{"compound": "Pt7FeNi8", "space_group": "Fmmm", "system": "on the lattice of Mn7FeNi8", "method": "DFT (PBE)", "magnetic moment [μB per atom]": 0.49}
{"compound": "Al1 Bi2 O6 Ru1", "space_group": "P4/mmm", "method": "DFT (PBE)", "magnetic moment [μB per atom]": 0.10}